DFT results

| compound | case | method | remark | result |
|---|---|---|---|---|
| H/Si(001)-(2×1) (fully covered apart from the reacting sites) | band of the bend of GeH bonded to Ge and Si (the higher in wavenumber of 2 such; one mode per cell) at the reacting site after the step GeH3* → GeH* + H2(g) (at the two atoms of one dimer (Ge-GeH3 and Ge-H)), A_cell = 2.4 nm² | DFT-PBEsol | not checked against measurements; the product may have lower forms; rough, from few k-points | total in-plane IR intensity per cell (both components added) 520 km/mol |
| a-SiO2 terminated by OH at an areal density of 4.1 nm⁻² | band of the umbrella of CH3 bonded to O (mixed with the scissor of CH2 bonded to two C; 3 modes per cell) at the reacting site after the step O-H* + Si(nPr)(OMe)3 → O-Si(nPr)(OMe)2* + MeOH, A_cell = 1.5 nm² | DFT-PBEsol | not checked against measurements; one small patch, and a learned potential made the glass; the product may have lower forms | IR intensity per cell with the field normal to the surface 4.1 km/mol |